PBE run on ordered W0.5Mo0.5O3 (#6), 2D sheet, thickness of 2 layers (remark: doubtful) finished: electron affinity = 7.0 eV
PBE+D4 run on Al2Ga6Te3Se3S2 (#6) (remark: doubtful: it includes the strain energy of another functional's geometry) finished: formation energy = -0.5 eV per atom
r2SCAN+rVV10 run on Pb4SnSe5 (I4/mmm), (100) surface, 6.4 Å film finished: work function = 4.0 eV
r²SCAN run on GeP, 2D sheet finished: lattice constant a = 3.620 Å, lattice constant b = 21.22 Å, mean distance to the nearest neighbour = 2.339 Å, height between the outermost atoms = 4.892 Å, mean distance from Ge to its 4 nearest neighbours = 2.373 Å